Simulation summary

RhAsS in Pca2₁ | PBEsol | lowest optical phonon at the zone centre (negative if imaginary): 142.0 cm⁻¹ | mean lattice thermal conductivity at 300 K: 33.63 W/(m K) | mean lattice thermal conductivity at 300 K with a single isotope of each element: 33.72 W/(m K)
HfMoSi₂C₄ in P3m1 | SOGGA11 | lowest optical phonon at the zone centre (negative if imaginary): 36.33 cm⁻¹
Ga₃NSb₂ in I4̄m2 | r2SCAN | lowest optical phonon at the zone centre (negative if imaginary): 36.88 cm⁻¹
Y₂CuZnAs₂O₂ in P4̄m2 | r2SCAN | lowest optical phonon at the zone centre (negative if imaginary): 57.65 cm⁻¹